DFT results

formula	symmetry	system	method	remark	surface energy [J/m2]
AgMnBr₃	C2/m	(010) surface, 12.2 Å slab	r2SCAN+rVV10	doubtful: it includes the strain energy of another functional's geometry	0.27
LaGa3	C2/m	(001) surface, 20.8 Å film	DFT (LDA)	doubtful: it includes the strain energy of another functional's geometry	1.20
TiPdGe	P6̄m2	(112̄0) surface, 10.6 Å slab	DFT (LDA)	doubtful: it includes the strain energy of another functional's geometry	2.02
TaPt	Cmcm	(110) surface, 10.8 Å slab	DFT-PBEsol	-	2.43
BaMgH₄	Cmcm	(110) surface, 3.9 Å slab	MS-B86bl	doubtful: it includes the strain energy of another functional's geometry	0.42
ScPt2In	P4/mmm	(110) surface, 12.1 Å film	DFT (LDA)	doubtful: it includes the strain energy of another functional's geometry	1.26
SnHgS₂	P3̄m1	(112̄0) surface, 10.9 Å slab	HSEsol	doubtful: it includes the strain energy of another functional's geometry	0.35
NiSeS	P2₁3	(001) surface, 8.5 Å slab	MACE-MPA-0 (machine-learned potential)	-	0.16
YCuPb	P6₃mc	(101̄0) surface, 15.8 Å slab	PET-OMAD-S (machine-learned potential)	-	1.36
cementite-type Cr₃C	-	(001) surface, 8.9 Å slab	r2SCAN+rVV10	-	3.39
SrNi₂Ga₂	I4/mmm	(101) surface, 11.5 Å slab	r2SCAN+rVV10	-	1.20
MoRhPt	I4mm	(110) surface, 9.7 Å slab	BEEF-vdW	doubtful: it includes the strain energy of another functional's geometry	2.48
U₂SbN₂	I4/mmm	(101) surface, 3.6 Å slab	DFT-HSE06	doubtful: it includes the strain energy of another functional's geometry	1.05
Ta₃W₂Ru	P4/mmm	(110) surface, 6.8 Å slab	DFT-HSE06	doubtful: it includes the strain energy of another functional's geometry	3.33
AgIn	P6/mmm	(101̄0) surface, 13.1 Å slab	DFT-r2SCAN	-	0.55
β-NaGaO₂	-	(010) surface, 10.8 Å slab	r2SCAN+rVV10	-	1.38
ScZrRuIr	F4̄3m	(110) surface, 4.5 Å slab	optB88-vdW	doubtful: it includes the strain energy of another functional's geometry	1.96
Sc2Fe3Si	P63/mmc	(10-10) surface, 8.5 Å film	DFT-r2SCAN	doubtful	1.93
Au₃Ag₂	I4/mmm	(110) surface, 8.1 Å slab	DFT (LDA)	doubtful: it includes the strain energy of another functional's geometry	1.35
Y₂SnN	R3̄m	(112̄0) surface, 7.0 Å slab	mBEEF	doubtful: it includes the strain energy of another functional's geometry	1.12
Ba₇GaBi₂O₂	I4/mmm	(100) surface, 7.9 Å slab	DFT-PBEsol	-	0.53
Sc4Au3Ge	R-3m	(10-10) surface, 6.8 Å film	DFT-PBEsol	-	1.33
Ba₂CaUO₆	P2₁/c	(010) surface, 6.1 Å slab	r2SCAN+D3(BJ)	-	1.30
AuGaS2	Cc	(010) surface, 16.8 Å film	rev-vdW-DF2	doubtful: it includes the strain energy of another functional's geometry	0.43